Computed values

Pt2Te3 (R-3m), palladium-on-platinum substitution (next to 6 Te), 1/16 substitution by DFT-r2SCAN → ΔE_sub 0.4 eV
Cu2CdSiS3Se (Cm), tellurium-on-sulfur substitution (site 1 of 2), 1/12 substitution by r²SCAN+D3(BJ)-ATM+SOC → ΔE_sub 1.4 eV